First-principles data

Sr₂Mg₃Cu₂ [C2/m, No. 12] by r²SCAN -> R at λ = 450 nm 64 %, R at λ = 550 nm 70 %, R at λ = 633 nm 70 %, R at λ = 650 nm 70 %
Ti2WCo [P4/mmm] by r²SCAN -> R at λ = 450 nm 53 %, R at λ = 550 nm 54 %, R at λ = 633 nm 55 %, R at λ = 650 nm 55 %